DFT results

Nb6WMo (Amm2)
functional: r²SCAN
resistivity times mean free path along worst axis: 7.25 ×10⁻¹⁶ Ω m²

Tl2ScPaSe4 (P2/m)
functional: r2SCAN+rVV10
resistivity times mean free path along worst axis: 103 ×10⁻¹⁶ Ω m²
spin polarisation of current: 76 %